Calculated properties

GGA-PBE gives BaIr (space group Pm-3m) a mass per unit volume of 10.20 g/cm^3, a decomposition energy ΔE<sub>d</sub> (compound minus competing phases) of 483 meV per atom, a cohesive energy of the solid of 4.18 eV per atom and a D(E<sub>F</sub>) of 1.01 per eV per atom.